DFT results

DFT-LDA run on BiHfZr₂N₄ (P2/m, No. 10) finished: mean density of states in a window of roughly ±0.2 eV centred on EF = 0.345 states/eV per atom